Simulation summary

AM05 gives SrPd6In6 (C2/m) a density of electronic states g(E) within roughly 0.4 eV on either side of the Fermi level of 0.484 states/eV per atom.
DFT-HSE06 gives neutral O in an interstitial position in tetragonal MgMnAu14 (P4/mmm) (cell size N_atoms = 32) (remark: doubtful) a net spin magnetic moment per cell of 9.617 Bohr magnetons.
PET-OMAD-S (machine-learned potential) predicts that a neutral missing Nb atom (next to 1 Nb and 7 Ta) in cubic Ta7Nb9 (Pm-3m) (supercell of 32 atoms, under niobium-rich conditions) has an E_f of 2.82 eV.
DFT-r2SCAN predicts that the (110) surface plane of cubic WCr (Pm-3m) (8.5 Å thick film) has a density of electronic states g(E) within roughly 0.2 eV on either side of the Fermi level of 0.925 states/eV per atom.